DFT results

Crystal & Case & Functional & Remark & Isotropic hyperfine coupling constant A$_{iso}$ of the 1H nucleus with the most spin density, charge state 0 [MHz] \\
\hline
interstitial H defect in the near-interface region of an Al$_{2}$O$_{3}$/4H-SiC(0001) stack & 5.2 Å into the 4H-SiC from interface 1, the Si face, (0001), of 4H-SiC against Al2O3, bonded to 1 C + 1 Si at charge +1, bonded to 4 Si at charge -1 & DFT-HSE06 & one site in one model; this method missed its lab check & 976.5 \\
near-interfacial H_i defect in a heterostructure of HfO$_{2}$/SiO$_{2}$ on Si$_{0.75}$Ge$_{0.25}$(001) epitaxially strained to Si & 1.6 Å into the amorphous SiO2 from interface 1, the upper (001) face of Si0.75Ge0.25 against SiO2, bonded to 1 O at charge +1, bonded to 1 Si at charge -1 & DFT-HSE06 & one site in one model; this method missed its lab check & 1451.8 \\
interstitial H atom close to the interface of amorphous HfO$_{2}$ with single-layer MoS$_{2}$ & 4.3 Å into the amorphous HfO2 from interface 1, bonded to 1 Hf + 1 O at charge +1, bonded to 2 Hf at charge -1 & HSE06+D3(BJ) & one site in one model; this method missed its lab check & 1004.9 \\
H interstitial near SiO$_{2}$ on polar-face 4H-SiC & 4.1 Å into the amorphous SiO2 from interface 2, the C face, (000-1), of 4H-SiC against SiO2, bonded to 1 O at charge +1, bonded to 1 Si at charge -1 & DFT-HSE06 & one site in one model; this method missed its lab check & 1461.8 \\
interstitial H near the interface of amorphous Al2O3 on β-Ga2O3(-201) & 1.2 Å into the amorphous Al2O3 from interface 2, bonded to 1 O at charge +1, bonded to 1 Ga at charge -1 & DFT-HSE06 & one site in one model; this method missed its lab check & 1111.5 \\